Computed values

Calculations on C-doped monoclinic HfO2 (P21/c) with 12.5% of cation sites substituted (0 GPa, Hf28C4O64 quasirandom supercell, single configuration) with r2SCAN+rVV10 (remark: not checked against measurements) yield a direction-averaged optical permittivity of 4.27.
With harmonic transition-state theory on optB88-vdW//rev-vdW-DF2, we obtain for the reaction Ni(CO)4* → Ni(CO)3* + CO* on Al/Ni-terminated NiAl(110) precovered with 3.2 CH3 per nm² (0.94 nm² surface supercell) (remark: the same calculation in rev-vdW-DF2 missed its lab check on clean surfaces' barriers; may be too fast, as any rise to the separated fragments isn't counted) a log10 of the reactive sticking coefficient at 300 °C, neglecting site blocking by the layer of 0.0.
Calculations on Ru(10-11) slab with a CH3O adsorbate layer (0.93 nm² surface supercell) with rev-vdW-DF2 yield a WF at 9.7 per nm² of 3.35 eV, a Bader net charge per adsorbed species (mean) at 9.7/nm² of -0.49 e, a WF at 10.8 per nm² of 3.04 eV and a Bader net charge per adsorbed species (mean) at 10.8/nm² of -0.50 e.
Calculations on a short-circuited LaNiO3/KNbO3/LaNiO3 (001) capacitor with a tetragonal P4mm film and NiO2-terminated electrodes (ferroelectric thickness 17 cation layers, KO terminal planes, cubic perovskite LaNiO3 contacts strained to match the film, ideally abrupt interfaces, one domain) with RPBE on r2SCAN+rVV10 geometries (remark: not checked against measurements; sensitive to spin; carriers spilled into the film in r2SCAN+rVV10, so barriers and fields reflect a pinned band edge, not the interface) yield an out-of-plane internal field E_int in the film (positive if parallel to the polarization) of -2.0 MV/cm.
With r²SCAN, we obtain for wurtzite GaN with Mg on 12.5% of the cation sites and Ti on 12.5% of the cation sites (stress-free, one quasi-random Ga36Mg6Ti6N48 cell) (remark: not checked against measurements) a basal-plane static dielectric constant at fixed strain of 10.60 and an ε_zz (static, z ∥ c) at constant strain of 12.35.
Calculations on the reaction H* + H* → H2(g) (recombinative desorption) at neighbouring atoms of two dimers in one row (Si-H and Si-H) on H-covered Si(001)-2×1, with one As atom in the nearest like top site that isn't bonded to the site (no H on As, 2.36 nm² cell) with transition-state theory on HSE06-D3(BJ)//r2SCAN+rVV10 (remark: r2SCAN+rVV10 missed its lab check on barriers) yield a log10 of the rate constant in s⁻¹ at 400 °C of -3.0, a log10 of the rate constant in s⁻¹ at 600 °C of 0.9, a log10 of the rate constant in s⁻¹ at 800 °C of 3.4 and a log10 of the rate constant in s⁻¹ at 1000 °C of 5.1.
With rev-vdW-DF2, we obtain for Ga in place of one Ni atom in the top plane of the ferromagnetic Ni(111) surface a Ga height above the topmost atoms of the clean surface of 0.21 Å, an off-center displacement of Ga of 0.21 Å, a Ga–Ni nearest-neighbour distance of 2.49 Å, a Ga Bader charge of 0.31 e, a change in the slab's magnetic moment of -1.9 μB and a maximum host-atom displacement of 0.01 Å.
Calculations on phosphorus substituting for nitrogen in wurtzite gallium nitride (ground-state configuration in each charge state) with r²SCAN (remark: not checked against measurements) yield a lowest eigenvalue of the elastic dipole tensor in charge state 0 (positive for lattice expansion) of 17.4 eV, an intermediate eigenvalue of the elastic dipole tensor in charge state 0 (positive for lattice expansion) of 17.4 eV and a largest principal value of the elastic dipole tensor in charge state 0 (positive for lattice expansion) of 18.4 eV.
With r2SCAN-D4//ωB97X-D3(BJ), we obtain for the gas-phase dissociation MoO2(Me-amd)2 → MoO2(Me-amd) + Me-amd (Me-amd: N,N'-dimethylacetamidinato) (remark: not checked against measurements) a BDE at 0 K of 2.83 eV.
With transition-state theory on r2SCAN+rVV10, we obtain for the reaction Zr(NMe2)4 → C8H23N4Zr* + H* (by C-H scission; Zr(NMe2)4 = tetrakis(dimethylamido)zirconium) at a full inhibitor layer of aniline (bound by aniline → C6H6N* + ½ H2; 2.0 per nm²) on bare tungsten(110) (supercell area 1.48 nm², p_gas = 10 Pa) (remark: not checked against measurements; assumes that the H is carried off; its electronic state is in doubt; with estimated vibrations) a log₁₀ of the net reaction rate per surface site (s⁻¹) at 150 °C, side reactions ignored of 0.3, a log₁₀ of the net reaction rate per surface site (s⁻¹) at 250 °C, side reactions ignored of -1.1 and a log₁₀ of the net reaction rate per surface site (s⁻¹) at 350 °C, side reactions ignored of -2.1.
Calculations on germanium substituting for silicon paired with hydrogen at an interstitial site in β-silicon nitride (charge 0, spin 1/2, about Cs symmetry, nucleus: Si with 4 N at 1.71 to 1.74 Å, 2.91 Å from the atom with the most spin, mean of 2 alike) with PBEsol on HSE06 geometries (remark: this charge is never the stable one; the isotropic part lacks core polarization) yield an isotropic hyperfine constant a(²⁹Si) of 4.25 MHz and a ²⁹Si anisotropic hyperfine parameter b (with A∥ = a + 2b) of -0.48 MHz.
With r2SCAN with a full core hole, we obtain for an O atom (neighbours Ga at 1.84 Å (which has 4 O), Ga at 1.84 Å (4 O), In at 2.20 Å (6 O)) in amorphous In-Ga-Zn-O (In:Ga:Zn = 4:2:3) (defect-free quenched configuration #3, spectral broadening 1 eV, measured ZnO peak used as the energy calibration standard) (remark: not checked against measurements; a learned potential made the glass) a cross section at the 1st of 3 maxima in the O K-edge NEXAFS spectrum of 1.26 Mb, an O K-edge absorption cross section at the 2nd of 3 peaks of 0.95 Mb and an absolute height of the 3rd of 3 oxygen K-edge absorption peaks of 0.35 Mb.